Calculated properties

Th3CO4 (R-3m, #166) was studied in r2SCAN, where its formation enthalpy equals -3.22 eV/atom.
thallium rhodium niobium oxide (Tl4RhNb3O14) (R-3m, #166) was studied in r2SCAN, where its formation enthalpy equals -1.80 eV/atom.
iron gallium boride (Fe2GaB2) (Cmmm, #65) (double counting: fixed, kelvin: 600) was studied in r2SCAN+DMFT at 600 K with a fixed double counting, where its magnetic-ion share of the DMFT DOS at the gap edge where that share is smaller (0 if gapless or if a wide band sets the gap) equals 0.00 %.
In7As5Te3 (Cc, #9) was studied in r2SCAN+rVV10, where its volume per atom equals 30.6 Å³/atom.
Na2TiO3 (Cmc21) was studied in r2SCAN, where its ρ equals 2.72 g/cm^3, its ΔE vs. competing phases equals 34 meV/atom and its cohesion energy equals 5.19 eV/atom. When Na2TiO3 (phase not stated) is measured, the density is 3.19 g/cm³.
Ba3H2Si2O6 (Pmn2_1, #31) was studied in G₀W₀@r2SCAN, where its bandgap calculated with G0W0 equals 7.69 eV.
Na2CaGeO4 (I-4) was studied in HSE06, where its volume per atom equals 15.2 Å³/atom.
Within r2SCAN, the (100) face of Sr-Pd-Al compound SrPd4Al (P4/mmm, #123) is found to have a surface energy γ of 1.07 J/m².
Within r2SCAN+rVV10, cesium arsenide (Cs3As) (P6_3cm, #185) is found to have a formation enthalpy of -0.47 eV/atom.
A neutral sulfur vacancy (VS) in LaSrAsS (R3m, #160) (S-rich) was studied in r2SCAN+rVV10, where its formation energy equals 4.99 eV.
sodium vanadium nitride (NaV3N4) (P-3m1, #164) was studied in r2SCAN, where its formation enthalpy equals -0.95 eV/atom.
Cd4ZnS5 (R3m) was studied in r2SCAN, without spin-orbit coupling, over all directions, where its m_e* equals 0.17 m_0.
Within r2SCAN, of the electrons alone, at long wavelengths, Sc2HfO5 (P-1) is found to have a birefringence magnitude of 0.033.
Within r2SCAN, barium niobium rhenium oxide (BaNbReO7) (R-3, #148) is found to have a formation enthalpy of -2.57 eV/atom.
Within r2SCAN, zinc gallium titanium nitride (Zn10GaTi12N24) (P1, #1) is found to have a volume per atom of 12.2 Å³/atom.
The (001) face of lead yttrium tantalum oxide (PbY8Ta3O21) (C2, #5) was studied in r2SCAN, where its surface energy γ equals 1.20 J/m².